Computed values

compound, symmetry, method, remark, top optical phonon [cm⁻¹]
Zr3VIn2C2, P3m1, GGA-PBEsol, without LO-TO splitting, 608
Mg2ZrVN4, P2/m, SevenNet-0 (machine-learned potential), without LO-TO splitting, 590
CaF₆LiLu, P3, GGA-PBEsol, without LO-TO splitting, 444
ordered Al₀.₅Ga₀.₅, R3̄m, DFT-LDA, without LO-TO splitting, 262